At the TASK level, H interstitial near the amorphous La₂O₃/amorphous SiO₂ interface (d = 5.3 Å from interface 2 into a-La₂O₃, bonding: 1 O (q = +1), 3 La (q = -1)) (remark: one site in one model; a metastable level in HSE06; the H stays a proton, with its electrons on the stack's own atoms; not converged with the cell's size; the same calculation in HSE06 missed its lab check) shows a (+1/0) charge transition level above the VBM of amorphous La₂O₃ of 4.25 eV and a (0/-1) charge transition level above the VBM of amorphous La₂O₃ of 1.48 eV.
According to DFT-r2SCAN, near-interfacial V_O in an amorphous La₂O₃/HfO₂ bilayer, both layers amorphous (2.3 Å from interface 1 in a-La₂O₃, coordinated by 4 La) (remark: one site in one model; a metastable level in HSE06; the glass itself may hold the carrier; includes a wider rearrangement of the stack; a lower structure may be missing; the same calculation in HSE06 missed its lab check) has a (+2/+1) charge transition level above the VBM of amorphous La₂O₃ of 3.10 eV.